{"formula": "Sn2Se3S", "case": "sheet", "xc": "WC", "remark": "doubtful: it includes the strain energy of another functional's geometry", "mixing enthalpy ΔH_mix with respect to SnS₂ and SnSe₂ in the same 2D structure [meV per atom]": 4.526}